Calculated properties

Within PET-OMat-S (machine-learned potential), Ta3Nb2CrC6 [P3m1] is found to have an E_form of -0.45 eV per atom. orthorhombic CTe2 (carbon ditelluride) [Pbcn] was studied in r2SCAN+D3(BJ) (remark: doubtful), where its harmonic average of the effective mass of holes over crystal directions equals 0.396 m₀. C7H5N3S6 [P-1] was studied in rVV10, where its E_form equals 0.16 eV per atom. monoclinic Ga2AlP3 [Cm] (at a pressure of 4 GPa) was studied in r²SCAN, where its harmonic average of the effective mass of holes over crystal directions equals 0.344 m₀. orthorhombic LiNaTa2S6 [Amm2] was studied in HSE06@PBE, where its theoretical minimum direct band gap equals 2.681 eV. PuIn3 [Pm-3m] was studied in GGA-PBEsol, where its mean atomic volume equals 23.8 Å^3/atom. Within HSE, AuIn [Pnma] (+1.2% uniaxial strain along [100]) is found to have a mean atomic volume of 21.3 Å^3/atom. Within mBEEF, NaAlSnPbO6 [R3] is found to have a mean atomic volume of 11.8 Å^3/atom. tetragonal ScTa4Fe5 [P4/mmm] was studied in vdW-DF, where its magnetization M equals 0.28 μ_B/atom. cubic Bi2Ta2O7 [Fd-3m] was studied in PET-OMat-S (machine-learned potential), where its mean atomic volume equals 14.2 Å^3/atom. orthorhombic Hf4TeS [Amm2] was studied in r2SCAN-L, where its electronic DOS in a window of about ±0.4 eV centered on the Fermi energy equals 0.450 states/eV per atom. cubic NaAu3HfTe4 [P-43m] (under biaxial strain of +3.6% in the (001) plane, other dimensions fixed) was studied in TPSS, where its harmonic average of the effective mass of holes over crystal directions equals 0.370 m₀. Ti3Nb3Ir2 [Pmm2] was studied in LDA, where its electronic DOS in a window of about ±0.2 eV centered on the Fermi energy equals 0.857 states/eV per atom. Within GGA-PBEsol, rhombohedral BiOF (bismuthyl fluoride) [R-3m] is found to have a GH of 36.57 GPa, a Hill-averaged Young's modulus of 95.46 GPa, a c11 of 152.9 GPa, a c12 of 67.74 GPa and a c13 of 54.05 GPa. Within rev-vdW-DF2, orthorhombic Ta3MoSe8 [Imm2] is found to have an electronic DOS in a window of about ±0.4 eV centered on the Fermi energy of 0.613 states/eV per atom. tetragonal RbAgC2 [P42/mmc] was studied in HSE12s, where its theoretical Eg equals 3.81 eV. cubic perovskite caesium lead bromide was studied in HSE, where its density equals 4.546 g/cc, its avg. NN distance rNN equals 3.227 Å, its lattice parameter along the a axis equals 5.961 Å and its d_min(Pb–any atom) equals 2.980 Å. As measured, it has a = 5.874 Å (cubic perovskite). As measured, CsPbBr3 (orthorhombic, Pnma) has a density of 4.87 g/cm³ (300 K). Within MACE-MPA-0 (machine-learned potential), monoclinic Fe2Pt3Pd7 [C2/m] (+5.4% [010]/[100] shear strain) is found to have a strain energy of 11.53 meV/atom and a shear stress of 4.526 GPa. Within PBEsol+DMFT, cubic NiZnC6N6 [Fm-3m] is found to have a theoretical Eg of 2.84 eV. Within HSE, cubic SiTe2 (silicon ditelluride) [Pa-3] (-0.8% [111] uniaxial strain) is found to have a mean atomic volume of 25.3 Å^3/atom. Pb3CdS4 [Imma] was studied in GGA-PBEsol, where its E_form equals -0.53 eV per atom. rhombohedral NiGaPb2O6 [R3] was studied in CHGNet 0.3.0 (machine-learned potential), where its bulk modulus B equals 88 GPa. rhombohedral TiW3S6Se2 [R-3m] was studied in WC, where its electronic DOS in a window of about ±0.4 eV centered on the Fermi energy equals 0.556 states/eV per atom. tetragonal Nb5CoSi2 [P-4m2] was studied in MS0, where its mean atomic volume equals 15.5 Å^3/atom. monoclinic Ta2V2CrRh [P2/m] was studied in PET-OMat-S (machine-learned potential), where its energy difference ΔE with respect to the Amm2 ordered configuration equals 41.29 meV/atom. Within GGA-PBEsol, orthorhombic NbB (niobium monoboride) [Pnma] is found to have a θD from elastic constants of 768.1 K. As measured, NbB (Cmcm) has a Debye temperature of 566 K (calorimetric, traces of Nb3B2, low-temperature specific heat). Within SevenNet-l3i5 (machine-learned potential), Li4BaAs2 [R-3m] is found to have a bulk modulus B of 27 GPa. Within SevenNet-0 (machine-learned potential), rhombohedral ZnIn4P4Te [R3m] is found to have an E_form of -0.26 eV per atom. rhombohedral BaReF6 [R-3m] was studied in r²SCAN, where its mean atomic volume equals 14.9 Å^3/atom. tetragonal LaNb2Si2C [P4/mmm] was studied in MACE-MPA-0 (machine-learned potential) (remark: without LO-TO splitting), where its highest Γ-point phonon frequency equals 459 cm-1. orthorhombic Sn3Ge4Si3 [Imm2] (-0.75% isotropic strain within the (001) plane) was studied in GGA-PBEsol, where its mean atomic volume equals 25.0 Å^3/atom. hexagonal Ca3Ta2O3Se4 [P63] was studied in SevenNet-l3i5 (machine-learned potential), where its c44 equals 18.75 GPa, its polycrystalline Poisson's ratio ν (Hill average) equals 0.343, its polycrystalline longitudinal sound velocity equals 3.581 km s⁻¹, its speed of sound (shear waves, polycrystal) equals 1.751 km s⁻¹ and its θD from elastic constants equals 213.1 K.